Calculations on Li$_2$CdPbO$_4$ (I$\bar{4}$2m, #121) with PBEsol yield a volume of 12.6 Å³ per atom.

With SevenNet-0+D3(BJ) (machine-learned potential), we obtain for Cs$_2$La$_2$SSe$_3$ (P3m1, #156) a volume of 34.6 Å³ per atom.